DFT results

Ti6In2N, (111) film, about 10 Å thick (on the ordered crystal's own axes), with Fe for the outermost In
functional: DFT-PBEsol
mean density of states in a window of roughly ±0.2 eV centred on E_F: 1.196 states/eV per atom
DOS spin polarization near E_F: 2.48 %
highest spin magnetic moment among all atomic sites: 0.331 μB

stannite Cu₂CdGeSe₄ (I4̄2m), Ru_{Cu} defect, x_Ru = 6.25%
functional: DFT-HSE06
M_tot per cell: 3 μB
highest spin magnetic moment among all atomic sites: 2.029 μB

TaMo₃Ge₄Si₄ (Pm), V_{Si}[0] defect (next to 3 Ge, 3 Mo, 2 Si and 2 Ta), 24-atom supercell, elemental reference states
functional: PET-OMat-S (machine-learned potential)
defect formation enthalpy ΔH_f: 3.15 eV

pyrochlore Bi₂Pt₂O₇, As_{Bi} defect, 1-in-8 replacement
functional: DFT-r2SCAN
substitution energy: 0.64 eV